Computed values

| crystal | system | method | remark | result |
|---|---|---|---|---|
| pristine W(110) | reaction [C4H9S]* + HfCp2Me2 → Me* + [C4H9S]Hf(C5H5)2Me (HfCp2Me2 = bis(cyclopentadienyl)dimethylhafnium) at a full inhibitor layer of butanethiol (bound by BuSH → C4H9S* + ½ H2; 6.1 per nm²), less one molecule per cell,, in-plane cell area 1.48 nm², pressure of the gas 10 Pa | transition-state theory on optB88-vdW//r2SCAN+rVV10 | not checked against measurements; from a constrained structure, not a true saddle; the final products' energy is unknown; the reference layer relaxed to a lower form; with estimated vibrations | log10(net TOF / s⁻¹) at 150 °C, without competing reactions -54.4; log10(net TOF / s⁻¹) at 250 °C, without competing reactions -44.8; log10(net TOF / s⁻¹) at 350 °C, without competing reactions -38.2 |
| pristine Ru(0001) | reaction HfCp2Me2 → C12H15Hf* + H* (by C-H scission; HfCp2Me2 = bis(cyclopentadienyl)dimethylhafnium) at a full inhibitor layer of aniline (bound by aniline → C6H6N* + ½ H2; 1.9 per nm²), in-plane cell area 1.57 nm², pressure of the gas 10 Pa | transition-state theory on optB88-vdW//r2SCAN+rVV10 | not checked against measurements; assumes that the H is carried off; with estimated vibrations | log10(net TOF / s⁻¹) at 150 °C, without competing reactions 3.1; log10(net TOF / s⁻¹) at 250 °C, without competing reactions 1.9; log10(net TOF / s⁻¹) at 350 °C, without competing reactions 1.0 |
| hydroxylated m-HfO₂(-111) (2.3 terminal OH/nm², 2.3 bridging OH/nm²) | reaction O-H* + Hf(NMe2)4 → O-Hf(NMe2)3* + HNMe2 (Hf(NMe2)4 = tetrakis(dimethylamido)hafnium) at a full inhibitor layer of aniline (bound by aniline + OH* → C6H6N* + H2O; 4.6 per nm²), less one molecule per cell,, in-plane cell area 1.31 nm², pressure of the gas 10 Pa | transition-state theory on HSE06-D3(BJ)//r2SCAN+rVV10 | not checked against measurements; a higher saddle may lie on the way; from a constrained structure, not a true saddle; with estimated vibrations | log10(net TOF / s⁻¹) at 150 °C, without competing reactions -44.3; log10(net TOF / s⁻¹) at 250 °C, without competing reactions -37.5; log10(net TOF / s⁻¹) at 350 °C, without competing reactions -32.9 |
| methylated amorphous SiO2 (a model of SiOCH), with 2.8 Si-CH3 and 1.4 OH per nm², carrying the product of O-H* + Ru(EtCp)(NC4H4) → O-Ru(EtCp)* + pyrrole | reaction Ru(EtCp)* + H2 → RuH(EtCp)* + H* (with that H on an atom that held the fragment), 1.45 nm² cell, gas at 10 Pa | transition-state theory on r2SCAN+rVV10 | not checked against measurements; one patch of a glass that a learned potential made; the product can fall back, so it assumes a further step that takes 1 s; the reference surface relaxed to a lower form; the slab may have a lower form | log10(net TOF / s⁻¹) at 150 °C, without competing reactions -16.3; log10(net TOF / s⁻¹) at 250 °C, without competing reactions -15.2; log10(net TOF / s⁻¹) at 350 °C, without competing reactions -14.4; log10(net TOF / s⁻¹) at 450 °C, without competing reactions -13.8 |
| bare Cu(111) | reaction [C5H7O2]* + Ru(chd)(CO)3 → [C5H7O2]Ru(chd)(CO)2* + CO (Ru(chd)(CO)3 = tricarbonyl(1,3-cyclohexadiene)ruthenium) at a full inhibitor layer of acetylacetone (enol) (bound by Hacac → C5H7O2* + ½ H2; 2.7 per nm²), 1.48 nm² cell, gas at 10 Pa | transition-state theory on optB88-vdW//r2SCAN+rVV10 | not checked against measurements; a structure isn't fully relaxed; from a constrained structure, not a true saddle; the final products' energy is unknown; with estimated vibrations | log10(net TOF / s⁻¹) at 150 °C, without competing reactions -19.3; log10(net TOF / s⁻¹) at 250 °C, without competing reactions -15.7; log10(net TOF / s⁻¹) at 350 °C, without competing reactions -13.1 |
| O-terminated TiN(111) with 1 ML O on the sites of the next N layer and H on 1/3 of the O atoms | reaction C5H13O2Si* + H2O → C5H14O3Si + H* at a full inhibitor layer of trimethoxy(propyl)silane (bound by Si(nPr)(OMe)3 + H* → SiC5H13O2* + CH4O; 1.8 per nm²), in-plane cell area 1.62 nm², pressure of the gas 10 Pa | transition-state theory on optB88-vdW//r2SCAN+rVV10 | r2SCAN+rVV10 missed its lab check on layers' densities and losses; other bonds change too; with estimated vibrations | log10(net TOF / s⁻¹) at 150 °C, without competing reactions -21.9; log10(net TOF / s⁻¹) at 250 °C, without competing reactions -17.6; log10(net TOF / s⁻¹) at 350 °C, without competing reactions -14.6; log10(net TOF / s⁻¹) at 450 °C, without competing reactions -12.5 |
| amorphous MoO3 with 4.1 OH per nm² (a model of molybdenum's native oxide) | reaction Ru(EtCp)2 → C14H17Ru* + H* (by C-H scission; Ru(EtCp)2 = bis(ethylcyclopentadienyl)ruthenium) at a full inhibitor layer of ethanol (bound by EtOH + OH* → C2H5O* + H2O; 3.4 per nm²), less one molecule per cell,, 1.46 nm² cell, gas at 10 Pa | transition-state theory on HSE06-D3(BJ)//r2SCAN+rVV10 | not checked against measurements; from a constrained structure, not a true saddle; its electronic state is in doubt; one patch of a glass that a learned potential made; the adsorbed precursor is ionized, so this holds only at about one per cell; the product can fall back, so it assumes a further step that takes 1 s; with estimated vibrations | log10(net TOF / s⁻¹) at 150 °C, without competing reactions -3.5; log10(net TOF / s⁻¹) at 250 °C, without competing reactions -2.8; log10(net TOF / s⁻¹) at 350 °C, without competing reactions -3.0 |